Calculated properties

Within r²SCAN+rVV10, the etch step (*Si)GeHCl2 → *SiH + GeCl2(g) (GeCl2 leaving) on Si(111), with one H on each top Si atom (1.15 nm² cell) is found to have a product Si-H bond length (new bond) of 1.50 Å.